Calculated properties

We ran r2SCAN+rVV10 on Pm3̄m ScAl₃ (110)/C2/c ZrMo₂O₈ (001) (remark: this method failed a lab check: work of separation) and found that its ideal work of separation is 2.67 J/m^2. We ran r2SCAN+rVV10 on Ca (111) on a Zr-terminated ZrB₂ (0001) substrate and found that its ideal work of separation is 2.09 J/m^2, its effective work of adhesion min(W_sep, 2γ_metal) is 1.12 J/m^2 and its angle of contact is 0 °. We ran r2SCAN+rVV10 on Pnma SnS (100)/P6₃mc CdS (101̄0) and found that its work of separation W_sep is 0.39 J/m^2, its smallest atom-to-atom distance between the two slabs is 2.77 angstrom and its dipole at the interface is -0.85 eV. We ran r2SCAN+rVV10 on P6/mmm LaGa₂ (0001)/R3̄m Bi₂Te₃ (0001) (remark: this method failed a lab check: work of separation) and found that its ideal work of separation is 1.81 J/m^2.